Calculated properties

MgSnSe<sub>2</sub> (P4/nmm) by WC (remark: doubtful: it includes the strain energy of another functional's geometry) → energy of formation -0.81 eV/atom
MnFe<sub>2</sub>Si (Pm-3m) by optPBE-vdW (remark: not the ground state; doubtful: it includes the strain energy of another functional's geometry) → energy of formation -0.19 eV/atom